Q: What does DFT-r2SCAN give for the Be<sub>2</sub>CoHoNi<sub>2</sub> (221) surface (space group No. 65)?
A: The workfunction is 3.96 eV.

Q: What does DFT-r2SCAN give for the Er<sub>2</sub>IrRu (331) surface (space group No. 225)?
A: The workfunction is 3.60 eV.

Q: What does DFT-r2SCAN give for the PPd<sub>3</sub> (011) surface (space group No. 62)?
A: The workfunction is 4.89 eV.

Q: What does DFT-r2SCAN give for the Hf<sub>3</sub>P (021) surface (space group No. 63)?
A: The workfunction is 3.71 eV.

Q: What does DFT-r2SCAN give for the NV<sub>4</sub> (01-16) surface (space group No. 152)?
A: The workfunction is 4.28 eV.

Q: What does DFT-r2SCAN give for the (02-21) surface of Ni3InSn (space group R-3m) (no spin)?
A: The workfunction is 4.49 eV.

Task: estimate the DFT-r2SCAN result for the C<sub>2</sub>FNaTa<sub>2</sub> (001) surface (space group No. 129).
Answer: workfunction 1.71 eV

Q: What does DFT-r2SCAN give for the B<sub>2</sub>Ni<sub>3</sub>Ta<sub>4</sub> (10-11) surface (space group No. 189)?
A: The workfunction is 4.27 eV.

Q: What does r²SCAN+rVV10 give for the (100) surface of rock-salt HfC (space group Fm-3m)?
A: The workfunction is 4.23 eV.
Experimentally, the (100) surface of HfC (Fm-3m) has a work function of 3.26 eV (single crystal, (100) face, cold field emission tip, from FN slope and energy distribution, field emission FN plot).

Q: What does DFT-r2SCAN give for the IrTh<sub>2</sub>Zr<sub>2</sub> (105) surface (space group No. 139)?
A: The workfunction is 3.24 eV.

Q: What does DFT-PBEsol give for the PTi<sub>3</sub> (122) surface (space group No. 62)?
A: The workfunction is 3.78 eV.

Q: What does DFT-r2SCAN give for the Hf<sub>10</sub>NiSb<sub>4</sub>Sn (100) surface (space group No. 97) (no spin)?
A: The workfunction is 4.17 eV.